We ran DFT-PBEsol on HfN₃Zr₂ [Cmcm] (under biaxial strain of -2% in the (001) plane) and found that its cell volume per atom is 11.3 Å3/atom.
When Cu₆Pt [R3̄m] is calculated with r2SCAN+rVV10 (remark: doubtful: it includes the strain energy of another functional's geometry), the ΔH_f is -0.02 eV/atom.